We ran r2SCAN on CsCl-type FeRh and found that its magnetic moment per atom is 2.2 μ_B/atom. Experiment gives it a saturation moment per atom of 1.85 μB (CsCl-type, polycrystal, 52.0 at.% Rh; high-temperature ferromagnetic phase, extrapolated to 0 K, magnetization). When NaHf3N4 (P63/mmc) is calculated with PBEsol, the magnetic moment per atom is 0.0 μ_B/atom. When BiCu3Se4 (I-42m) is calculated with r2SCAN+rVV10, the magnetic moment per atom is 0.0 μ_B/atom. We ran r2SCAN+U on rhombohedral Ni₂FePdO₆ (R3) (remark: the magnetic order is undecided) and found that its magnetic moment per atom is 0.2 μ_B/atom. We ran HSE06 on monoclinic KNb₃O₈ (P2₁/c) and found that its magnetic moment per atom is 0.0 μ_B/atom. When hexagonal CaLaAgF₆ (P-6) is calculated with r2SCAN, the magnetic moment per atom is 0.0 μ_B/atom. When tetragonal Sr₂HfO₄ (P4₂/ncm) is calculated with PBE0, the magnetic moment per atom is 0.0 μ_B/atom. When Li4Pd3 (I4/mmm) is calculated with vdW-DF-cx, the magnetic moment per atom is 0.0 μ_B/atom. When Li6Au (Cmcm) is calculated with r2SCAN, the magnetic moment per atom is 0.0 μ_B/atom. We ran r2SCAN on CoAl2O4 (Fd-3m) and found that its magnetic moment per atom is 0.0 μ_B/atom. When monoclinic RbCrV₂O₇ (P2₁/c) is calculated with r2SCAN+U, the magnetic moment per atom is 0.0 μ_B/atom. We ran HSE06+D3 on HgTe (F-43m) and found that its magnetic moment per atom is 0.0 μ_B/atom. We ran PBEsol on hexagonal Zr₂CAs (P6₃/mmc) and found that its magnetic moment per atom is 0.0 μ_B/atom. We ran r2SCAN on tetragonal Cu₂BeSiTe₄ (I-4) and found that its magnetic moment per atom is 0.0 μ_B/atom. We ran r2SCAN on hexagonal Re₃Rh (P6₃/mmc) and found that its magnetic moment per atom is 0.0 μ_B/atom. When tetragonal Ta₃Te₂ (I4/mmm) is calculated with rev-vdW-DF2, the magnetic moment per atom is 0.0 μ_B/atom. We ran r2SCAN+rVV10 on Sr2SnBi2 (P4/mbm) and found that its magnetic moment per atom is 0.0 μ_B/atom. When orthorhombic MgNi₂O₃(O₂) (Cmcm) is calculated with r2SCAN (remark: the magnetic order is undecided), the magnetic moment per atom is 0.4 μ_B/atom. When Ti6Ni7 (I4/mmm) is calculated with r2SCAN, the magnetic moment per atom is 0.0 μ_B/atom. We ran r2SCAN on monoclinic Sc₂Zr (C2/m) (remark: the magnetic order is undecided) and found that its magnetic moment per atom is 0.2 μ_B/atom. When orthorhombic Nd₃CuSi₃ (Imm2) is calculated with PBEsol (remark: 4f moments left out), the magnetic moment per atom is 0.0 μ_B/atom. When triclinic AuBr₂ (P-1) is calculated with r2SCAN+rVV10, the magnetic moment per atom is 0.0 μ_B/atom. We ran r2SCAN+U on Mg8V5O16 (Cm) (remark: the magnetic order is undecided) and found that its magnetic moment per atom is 0.2 μ_B/atom. When Pb3CdSe4 (Cmmm) is calculated with r2SCAN+rVV10, the magnetic moment per atom is 0.0 μ_B/atom. We ran HSE06 on CuAu-ordered Ga₂AsP and found that its magnetic moment per atom is 0.0 μ_B/atom. We ran r2SCANh on hexagonal GdScO₃ (P6₃cm) (remark: the magnetic order is undecided) and found that its magnetic moment per atom is 0.5 μ_B/atom. When rhombohedral ScNbNi₂Pb₂ (R3m) is calculated with r2SCAN, the magnetic moment per atom is 0.0 μ_B/atom. We ran r2SCAN on cubic Al₂Si (Fm-3m) and found that its magnetic moment per atom is 0.0 μ_B/atom. When rhombohedral CeAuAl₄Ge₂ (R-3m) is calculated with r2SCAN (remark: the magnetic order is undecided), the magnetic moment per atom is 0.0 μ_B/atom. We ran HSE06 on CdAlAsS (R3m) and found that its magnetic moment per atom is 0.0 μ_B/atom. When GeAs3S6 (R3) is calculated with rev-vdW-DF2, the magnetic moment per atom is 0.0 μ_B/atom. We ran PBE0 on triclinic Ba₃Ga₄O₉ (P-1) and found that its magnetic moment per atom is 0.0 μ_B/atom.